| crystal | symmetry | case | functional | remark | result |
|---|---|---|---|---|---|
| yttrium and cerium co-doped monoclinic Hf₀.₅Zr₀.₅O₂ (P21/c) on 12.5% and 6.25% of cation sites respectively, with 3.12% of O sites vacant for charge compensation | - | stress-free, one quasi-random Hf13Zr13Y4Ce2O62 cell | DFT (PBEsol) | the monoclinic phase is strongly distorted | average low-frequency dielectric constant at constant strain 19.9; minimum principal value of the static relative permittivity tensor at fixed strain 18.3; intermediate principal value of the clamped static dielectric tensor 19.5; largest principal low-frequency dielectric constant, clamped (fixed strain) 22.0 |
| zinc-doped tetragonal ZrO₂ (space group P42/nmc) with Zn on 3.12% of its cation sites and compensating vacancies on 1.56% of its O sites | - | clamped to the polar phase's (001) plane at 0% biaxial strain, in its own lowest orientation, one quasi-random Zr31ZnO63 cell | r2SCAN+rVV10 | - | Z*(Zn), mean 2.33 e; Z*(Zr), mean 5.40 e; Z*(O), mean -2.69 e |
| loss of one Cl atom from adsorbed MoO₂Cl₂ to the Mo(321) surface, leaving MoO₂Cl* and Cl* | - | - | RPBE//rev-vdW-DF2 | this method puts whole depositions too far uphill | Δ_rE for separately adsorbed species -0.74 eV |
| the reaction Al(C2H5)3I* + TiI3* → Al(C2H5)2I* + Ti(C2H5)I3* on Al-terminated γ-TiAl(110) | - | - | optB88-vdW//rev-vdW-DF2 | this method puts whole depositions too far uphill | Δ_rE for separately adsorbed species -0.39 eV |
| HF-assisted hydrolysis of the Si–F bond in Si(OH)₂F-F in aqueous solution | - | 3 further explicit waters, etchant at 1 mol/L, associative path | r2SCAN-D4/SMD//B3LYP-D4 | this method missed its lab check | reactant-complex free energy at 25 °C, referenced to the free reactants 7.4 kJ mol⁻¹; relative Gibbs energy of TS1 (Si-O bond forming and H transfer, 25 °C, separated reactants taken as zero) 30.1 kJ mol⁻¹; relative Gibbs energy of the intermediate adduct (25 °C, separated reactants taken as zero) 20.2 kJ mol⁻¹; free energy at 25 °C of the transition state TS2 for Si–F cleavage with 4-fold H transfer relative to the reactants at infinite separation 47.5 kJ mol⁻¹; ΔG of the product complex vs. separated reactants (25 °C) 24.8 kJ mol⁻¹ |
| gaseous ScCl3 | - | name: scandium trichloride | binary-encounter-Bethe (BEB) theory on Hartree-Fock orbitals with an ωB97M-V threshold | not checked against measurements; Hartree-Fock's electronic state may differ from DFT's | total ionisation cross section σ_ion for 100 eV electrons 11.7 Å²; total ionisation cross section σ_ion for 200 eV electrons 9.15 Å²; total ionisation cross section σ_ion for 500 eV electrons 5.30 Å²; total ionisation cross section σ_ion for 1000 eV electrons 3.20 Å² |
| gas-phase dissociative ionization e⁻ + AlF3(PMe3) → AlF2(PMe3)⁺ + F + 2 e⁻ | - | - | ωB97M-V//ωB97X-D3(BJ) | not checked against measurements | thermochemical threshold E_th(0 K) 12.63 eV |
| gas-phase DEA reaction e⁻ + BrCl → Br⁻ + Cl | - | - | B2GP-PLYP-D3(BJ)//ωB97X-D3(BJ) | not checked against measurements | thermochemical threshold E_th(0 K) -1.18 eV |
| the reaction SiHBr2* → SiHBr* + Br* on Si-terminated TiSi(210) (axes b < c < a) | - | - | r2SCAN+rVV10//rev-vdW-DF2 | not checked against measurements | Δ_rE for separately adsorbed species -0.05 eV |
| Mg-doped polar orthorhombic HfO₂ (Pca2₁) with Mg on 3.12% of cation sites and charge-compensating vacancies on 1.56% of O sites | - | (111) film at +1% biaxial strain, one quasi-random Hf31MgO63 cell, uniform polarization reversal through the tetragonal structure | HSE06 on r2SCAN+rVV10 geometries | the tetragonal structure is distorted | computed bandgap (at the transition state) 5.96 eV |
| SiH₄ adsorbed on hydroxylated α-quartz SiO₂(0001) with 9.7 geminal OH groups per nm² | - | coverage 0.70 per nm², intact | r2SCAN+rVV10 | - | nearest nonbonded approach of adsorbate Si to surface O 3.39 Å; largest adsorption-induced change in Si-H bond length 0.002 Å |
| surface-hydroxylated (0001) α-Al₂O₃ (areal density of bridging OH = 15.3 nm⁻²) | - | Ga atom (bonded to 3 F, and to O of the surface) of intact adsorbed GaF3, coverage 0.73 per nm² | PBEsol ΔSCF on r2SCAN+rVV10 geometries | not checked against measurements | Ga 2p3/2 core-level shift with respect to Ga bound to 3 F atoms in gaseous GaF₃ -4.03 eV |
| wurtzite aluminum nitride | P6₃mc, #186 | migration of the molybdenum interstitial, path: the lowest for long-range travel within one plane, charge +2 | DFT (r2SCAN) | the supercell may bias an open shell's anisotropy; not checked against measurements | energy barrier to migration with the cell volume changed hydrostatically by -1.5% 2.272 eV; energy barrier to migration with the cell volume changed hydrostatically by +1.5% 2.254 eV; migration barrier E_m (ε_biaxial = -2%, (001) plane) 2.118 eV; migration barrier E_m (ε_biaxial = +2%, (001) plane) 2.405 eV; diffusion barrier for the most favourable orientation under uniaxial [100] loading, strain -1% 2.235 eV; diffusion barrier for the most favourable orientation under uniaxial [100] loading, strain +1% 2.293 eV |
| clean TiN(100) with adsorbed ClF₃ | - | coverage 0.86 per nm², reacted: split into Cl (on Ti) and 3 × F (on Ti), 3 Cl-F bonds opened | r2SCAN+rVV10 | - | nonlocal dispersion component of E_ads -0.22 eV |
| cubic RuAl (ruthenium aluminide) | Pm3̄m, #221 | substrate-free layer, 0.43 nm thick, parallel to the (111) plane, 5 atomic layers, both faces Al-terminated, 300 K, current along [10-1] | RPBE on rescaled r2SCAN geometries | not checked against measurements; functionals differ widely on its moments | width-normalised ballistic conductance for a chemical potential shift of -0.2 eV 4.58 G₀/nm; width-normalised ballistic conductance for a chemical potential shift of -0.1 eV 4.11 G₀/nm; width-normalised ballistic conductance for a chemical potential shift of +0.1 eV 5.33 G₀/nm; width-normalised ballistic conductance for a chemical potential shift of +0.2 eV 5.70 G₀/nm |
| bare Ge(100), with buckled dimers (p(2×2)) | - | AsH3 adsorbed, 1.28 nm² cell, gas at 10 Pa | transition-state theory on r2SCAN+rVV10 | - | log10 of the fractional coverage of physisorbed or chemisorbed intact molecules in equilibrium with the gas at 250 °C, not counting reactions -4.1 |